DFT results

Ga1 O5 Sc1 Sr2 (Cmc21) was studied in DFT (r2SCAN), where its zz component of the Sc electric-field-gradient tensor in its principal axis system equals 2.72 ×10²¹ V/m², its ηQ(Sc) equals 0.67, its magnitude of CQ(Sc) equals 14.5 MHz, its highest nuclear quadrupole resonance frequency of scandium equals 2.95 MHz, its zz component of the Ga electric-field-gradient tensor in its principal axis system equals 6.60 ×10²¹ V/m² and its ηQ(Ga) equals 0.59.
YInTe2 (Amm2) was studied in r2SCAN+rVV10, where its hole effective mass along the b axis equals 0.096 mₑ, its hole effective mass along a equals 0.096 mₑ and its hole effective mass along c equals 3.5 mₑ.
Within DFT (r2SCAN), vanadyl arsenate (Cc) is found to have a VB1–VB2 splitting of 0.14 eV.
Within r2SCAN+rVV10, As1 Cl1 Si1 (R3m) is found to have a formation energy of -0.65 eV per atom.
In2 Se2 Te2 Zn1 (P1) was studied in r2SCAN+rVV10, where its band gap pressure coefficient equals 39.4 meV/GPa, its computed dE_g/d ln V equals -1.35 eV, its computed slope of the minimum direct gap vs. ln(V/V0) equals -1.35 eV and its bulk modulus −V(∂P/∂V) equals 34.2 GPa.
Within DFT (r2SCAN), N3 P1 Pu3 (R-3) is found to have a conduction-band effective mass of 3.30 mₑ.
Ag1 F4 Ra1 (I4/mcm) was studied in DFT (r2SCAN), where its formation energy equals -2.71 eV per atom.
Hg1 I6 Sb1 V1 (P312) was studied in r2SCAN+U+rVV10, where its computed band gap equals 0.00 eV.
HfZr2NiIr2Ga3 (Amm2) was studied in DFT (r2SCAN), where its hafnium 5d occupation number per atom equals 3.0, its Hf 5d-band center vs. EF (occupied states) equals -2.92 eV, its zirconium 4d occupation number per atom equals 3.0, its Zr 4d-band center vs. EF (occupied states) equals -2.72 eV, its nickel 3d occupation number per atom equals 8.8 and its Ni 3d-band center vs. EF (occupied states) equals -2.06 eV.
Bi1 P1 Sr3 (Pm-3m) was studied in r2SCAN+rVV10, where its Bader partial charge averaged over Sr sites equals 1.39 e, its Bader partial charge averaged over Bi sites equals -2.06 e and its Bader partial charge averaged over P sites equals -2.12 e.
Within r2SCAN+rVV10, C9H16BNS (Cc) is found to have a nitrogen 2p occupation number per atom of 2.9, a nitrogen 2p band centre (filled states only, valence band top at zero) of -6.17 eV, a sulfur 3p occupation number per atom of 4.2 and a sulfur 3p band centre (filled states only, valence band top at zero) of -2.22 eV.
Within DFT (r2SCAN), Cs2In4O7 (P-31m) is found to have a conduction-band effective mass of 0.27 mₑ.